First-principles data

tetragonal HfMoRhTa in No. 99 by r²SCAN => density of states within about 0.2 eV of the Fermi level 0.498 states/eV per atom, Drude plasma energy (mean over directions) 3.615 eV, Drude plasma energy (in the basal plane) 4.006 eV, Drude plasma energy (along c) 2.668 eV, resistivity times mean free path, ρλ (mean over directions) 20.34 10⁻¹⁶ Ω m², resistivity times mean free path, ρλ (in the basal plane) 16.19 10⁻¹⁶ Ω m²